{"compound": "amorphous In-Ga-Zn-O (In:Ga:Zn = 3:1:2)", "system": "O atom (bonded to 2 In and 2 Ga; to 2 In and 1 Ga without the defect; 2.67 Å from the defect) at interstitial H (charge -1; as a hydroxyl; nearest metals Ga at 2.4 Å, In at 2.6 Å, Zn at 2.7 Å, In at 2.7 Å and In at 2.9 Å)", "method": "LAK on r2SCAN geometries", "remark": "such values missed their lab check; a learned potential made the glass; metals trap two of the electrons, and in HSE06 such forms are almost never as stable as charge +1; includes a lasting rearrangement of the glass; the sign means little, as η is near 1", "¹⁷O quadrupole coupling C_Q (eQV_zz/h) [MHz]": 2.96}
{"compound": "amorphous In-Ga-Zn-O (In:Ga:Zn = 5:1:6)", "system": "O atom (bonded to 2 In and 1 Zn; 3.30 Å from the defect) at an O vacancy (charge 0; the missing O was bonded to 1 In, 1 Ga and 2 Zn; nearest metals Ga at 1.7 Å, In at 1.8 Å, Zn at 1.9 Å, Zn at 2.8 Å and Zn at 2.9 Å)", "method": "DFT (r2SCAN)", "remark": "such values missed their lab check; a learned potential made the glass", "¹⁷O quadrupole coupling C_Q (eQV_zz/h) [MHz]": 3.96, "quadrupolar asymmetry parameter ηQ": 0.52}
{"compound": "amorphous In-Ga-Zn-O (In:Ga:Zn = 1:1:4)", "system": "O atom (bonded to 2 Ga and 1 Zn; to 1 Ga and 2 Zn without the defect; 2.17 Å from the defect) at an O vacancy holding two H (charge 0; as two H on metals; the missing O was bonded to 2 Ga and 1 Zn; nearest metals Zn at 1.9 Å, Ga at 1.9 Å, Ga at 2.1 Å, Ga at 3.0 Å and Ga at 3.1 Å)", "method": "DFT (r2SCAN)", "remark": "such values missed their lab check; a learned potential made the glass; includes a lasting rearrangement of the glass", "¹⁷O quadrupole coupling C_Q (eQV_zz/h) [MHz]": 4.76, "quadrupolar asymmetry parameter ηQ": 0.42}
{"compound": "amorphous In-Ga-Zn oxide (In:Ga:Zn = 2:1:1)", "system": "O atom (bonded to 1 In, 1 Ga and 2 Zn at 1.85 to 2.20 Å), defect-free, quenched sample 3", "method": "HSE06 on r2SCAN geometries", "remark": "such values missed their lab check; a learned potential made the glass", "¹⁷O quadrupole coupling C_Q (eQV_zz/h) [MHz]": 3.04}